Crystal, Case, Functional, Mixing energy relative to isostructural Sn₂SiGeSe₈ and Sn₂SiGeS₈ sheets [meV/atom]
ordered Sn₀.₅Si₀.₂₅Ge₀.₂₅SeS, isolated sheet, PBEsol+D3(BJ), -1.106
ordered Sn₀.₅Si₀.₂₅Ge₀.₂₅Se₁.₅S₀.₅, isolated sheet, MACE-MPA-0 (machine-learned potential), -5.959